Simulation summary

r²SCAN, static, by perturbation theory predicts that monoclinic metaboric acid (HBO2) in P21, no. 4 has a static Kurtz–Perry effective NLO coefficient d_KP of 1.06 pm/V and a max. static d_eff (all polarizations parallel) of 1.74 pm/V.
PBEsol predicts that tetragonal Cu4 Li6 P5 in I-4, no. 82 (wavelength: 633, thickness: 10) has a plasma energy (minimum over polarisation directions) of 3.41 eV, an intermediate-to-maximum principal plasma frequency ratio of 1, a spectral width of the transparent region above the lowest plasmon frequency of 0.00 eV, a reflectivity R(λ = 633 nm) of 77 %, a −ε_1/ε_2 at 633 nm of 2.60 and a color coordinate L* of 78.